Calculated properties

r2SCAN gives Na3YI2Br4 (P21/c) a formation energy of -1.80 eV per atom.
r2SCAN+rVV10 gives K2B4C5N3 (Amm2, No. 38) a formation energy of -0.64 eV per atom.
r2SCAN+U gives Cu2VO4 (I41/amd, No. 141) a formation energy of -1.53 eV per atom.
r2SCAN predicts that Sr8Ag3Te10 (P-3m1, No. 164) has a formation energy of -1.54 eV per atom.
HSE06 predicts that SbO2F (P21/c) has a formation energy of -1.57 eV per atom.
r2SCAN predicts that Al8SnO14 (C2/m, No. 12) has a formation energy of -3.02 eV per atom.
r2SCAN+rVV10 gives strontium nitrate (Pa-3, No. 205) a formation energy of -1.23 eV per atom. Experiment gives Sr(NO3)2 (Pa-3) a formation enthalpy of -975.9 kJ/mol (298 K).
r2SCAN predicts that LiTlBa2Mg4W2O8(PO4)4 (R3, No. 146) has a formation energy of -2.62 eV per atom.